DFT results

## RhAuSn2 (No. 164)
GGA-PBEsol results
lowest optical phonon at the zone centre (negative if imaginary): 84.29 cm⁻¹

## NbPd (C2/m), (100) surface, 13.6 Å film
r2SCAN+SOC results
density of states within about 0.2 eV of the Fermi level: 0.893 states/eV per atom